r2SCAN+rVV10 predicts that Zn_6 cluster adsorbed on a freestanding MoS2 monolayer with a top-side S vacancy concentration of 1/16 (most stable three-dimensional or standing geometry) has a shortest Zn-Zn distance in the cluster of 2.46 Å, a distance to the nearest surface S atom of 2.42 Å, a Bader net charge on the supported cluster (positive = electron-deficient) of 1.30 e, a total Hirshfeld spin moment of the cluster of 0.0 Bohr magnetons and an E_adh, frozen free-cluster reference (positive = bound) of 5.23 eV. r2SCAN+rVV10 gives a 4-atom Zn nanocluster on a bare rutile TiO2(110) support (lowest-energy flat-lying configuration) (remark: depends on the slab's thickness; the flat form isn't level) a shortest Zn-Zn distance in the cluster of 2.32 Å, a distance to the nearest surface O atom of 1.94 Å, a Bader net charge on the supported cluster (positive = electron-deficient) of 1.56 e, a total Hirshfeld spin moment of the cluster of 0.0 Bohr magnetons and an E_adh, frozen free-cluster reference (positive = bound) of 4.11 eV.